Calculated properties

Calculations on the (Au_Si–N_Si) defect complex in diamond cubic Si (charge +1, spin 1/2, about C1 symmetry) with DD-PBE0 on HSE06 geometries yield a net spin on all the Au atoms of 0.17 electrons, a net spin on all the N atoms of 0.01 electrons and a net spin on all the Si atoms of 0.82 electrons.
Calculations on Au_Si in quartz (SiO2) (space group P3_221, No. 154) (charge +1, spin 1, about C1 symmetry) with HSE yield a net spin on all the Au atoms of 0.39 electrons, a net spin on all the O atoms of 1.63 electrons and a net spin on all the Si atoms of -0.02 electrons.